{"compound": "shorted FeCAP made of (001)-oriented Pca21 Hf₀.₅Zr₀.₅O₂ and W(110) electrodes", "system": "8 cation planes thick, ordered alloy, bcc W strained to fit the film, single domain, polarization counted from cubic fluorite, with Si in place of all the outermost cations at its top interface, polarized toward the top interface", "method": "LDA on r2SCAN+rVV10 geometries", "remark": "not checked against measurements", "out-of-plane electric field in the film (negative if it opposes the polarization) [MV/cm]": -1.6}